First-principles data

formula, space group, theory, result
bcc SF6, -, HSE06, calculated minimum direct band gap 8.58 eV
δ-SrSiO3, -, HSE06, calculated minimum direct band gap 6.19 eV; calculated Eg^SOC 6.19 eV
Ca3(BO3)2, Pnnm, HSE06, calculated minimum direct band gap 6.20 eV
CuInSnSe4, Imma, HSE06, calculated minimum direct band gap 0.78 eV